Simulation summary

With OFR2, we obtain for tetragonal SnP a density of states within about 0.2 eV of the Fermi level of 0.249 states/eV per atom and a mean Fermi velocity of 13.43 10⁵ m/s.
Calculations on orthorhombic NiAuIn (space group Imma) with rVV10 yield a density of states within about 0.2 eV of the Fermi level of 0.479 states/eV per atom.
Calculations on cubic Cu4Si (space group Im-3m) with r2SCAN yield a density of 6.345 g/cm³, a mean distance to the nearest neighbour of 2.289 Å, a lattice constant a of 5.287 Å and a mean distance from the Cu site to its 2 nearest neighbours of 2.289 Å. Measurements on Cu4Si (phase not stated) find a density of 7.53 g/cm³.
Calculations on triclinic YVS4 (space group P-1) (at 3 GPa) with r2SCAN+D3(BJ) yield a volume of 22 Å³/atom.
Calculations on tetragonal ZrTi2Mo (space group P4/mmm) with vdW-DF3-opt1 yield a volume of 17 Å³/atom.
Calculations on tetragonal BeMgGe2As4 (space group I-42m) with PET-OMAD-S (machine-learned potential) yield a volume of 22 Å³/atom.
With LAK, we obtain for Cs4BeBi2 (space group R-3m) (remark: doubtful: it includes the strain energy of another functional's geometry) a formation energy of -0.4 eV/atom.
With PET-MAD-S 1.6 (machine-learned potential), we obtain for tetragonal FrNa2TaO4 (space group I-42m) a volume of 19 Å³/atom.
Calculations on orthorhombic ordered Sn0.5Ge0.5 (space group Pmna) (ε = +2% along [010], all other strain components zero) with HSE06 (remark: doubtful: the k-mesh, or the interpolation on it, may be too coarse) yield a density of states within about 0.2 eV of the Fermi level of 0.035 states/eV per atom.
With r2SCAN, we obtain for trigonal Ba3FeBi2O9 (space group P-3m1) a volume of 15 Å³/atom.
With LDA, we obtain for rhombohedral WSTe (space group R3m) (at 1.5 GPa) a volume of 20 Å³/atom.
With r2SCAN, we obtain for MgTe (space group F-43m) (-2% uniaxial strain along [110]) (remark: without LO-TO splitting) a highest zone-center phonon of 243 cm-1. In experiments on unstrained MgTe (phase not stated), the zone-centre TO phonon is 235 cm⁻¹ (300 K, Raman spectroscopy).
Calculations on tetragonal BeAg2Br4 (space group I-42m) with PBEsol (remark: without LO-TO splitting) yield a highest zone-center phonon of 483 cm-1.
Calculations on rhombohedral La2GaTe (space group R-3m) with r2SCAN yield a lattice constant a of 4.380 Å, a lattice constant c of 23.84 Å, a density of 5.977 g/cm³ and a mean distance to the nearest neighbour of 3.189 Å.
With HSE06, we obtain for orthorhombic TaAu (space group Cmme) (at 10 GPa) a lowest optical phonon at the zone centre (negative if imaginary) of 51.26 cm⁻¹.
With HSE06, we obtain for monoclinic In2AlGaS4 (space group Cm) ((010) in-plane biaxial strain of -0.5%) a calculated smallest direct gap of 1.953 eV.
Calculations on RbSbO2 (space group C2/c) with MACE-MPA-0 (machine-learned potential) yield a formation energy of -1.7 eV/atom.
Calculations on monoclinic CuAg2C3N3S3 (space group Cm) with r2SCAN yield a hole mass (harmonic mean over directions) of 0.802 m_e, a highest zone-centre vibration of the computed cell of 2203 cm⁻¹ and an energy of mixing from CuCNS and AgCNS in the R3m structure of 2.953 meV/atom.
With PBEsol, we obtain for cubic ordered InP0.75Sb0.25 (space group P-43m) a volume of 28 Å³/atom.
Calculations on monoclinic La2AsBr2 (space group C2/m) with rVV10 yield a volume of 33 Å³/atom.
With r2SCAN, we obtain for Li2CdGeSe4 (space group I-42m) (remark: without LO-TO splitting) a highest zone-center phonon of 285 cm-1.
With HSE06, we obtain for rhombohedral PtRu (space group R-3m) a density of states within about 0.2 eV of the Fermi level of 0.948 states/eV per atom and a mean Fermi velocity of 5.874 10⁵ m/s.
Calculations on hexagonal Mo4Al3 (space group P6/mmm) (in the unit cell of Nb4Al3) with TM (remark: doubtful: the average over energy may be far from the value at the Fermi level itself, and can even change the other way) yield a density of states within about 0.2 eV of the Fermi level of 0.729 states/eV per atom.
Calculations on trigonal Sr2CaS3 (space group P-3m1) with r2SCAN yield a volume of 26 Å³/atom.